First-principles data

Within r2SCAN+rVV10, La4InSb2 (I-42d) is found to have a D_calc of 6.59 g/cm³, a signed distance to the hull of all other phases (positive above) of 21 meV per atom, a cohesive energy of the solid of 4.67 eV atom⁻¹ and a Fermi-level density of states of 0.86 per eV per atom.
Within DFT-r2SCAN, AgW23N48 (C2) is found to have a cell volume per atom of 20.3 A^3/atom.